Calculated properties

## Ni$_2$Co$_4$MoTa [Amm2, orthorhombic], +1.6% (010) biaxial strain
GGA-PBE results
density of states within about 0.2 eV of the Fermi level: 0.855 states/eV per atom
spin polarisation near the Fermi level: -34.86 %
largest spin moment on one atom: 0.252 μB